DFT results

crystal, space group, system, method, longest N–X distance (X = first-shell neighbor) [Å], average lateral strain [%]
SnGe3Si2N8, Pm, uniaxially strained by -1.6% along [010], DFT (PBEsol), 2.007, 0.317